Computed values

formula & space group & functional & remark & result \\
\hline
Pb2ZrTiO6 & Imm2 & SevenNet-l3i5+D3(BJ) (machine-learned potential) & without LO-TO splitting & top zone-centre optical mode 794 cm-1 \\
Mo6PbSe4S4 & P-1 & PET-OMat-S (machine-learned potential) & - & V/N 21 Å³ per atom \\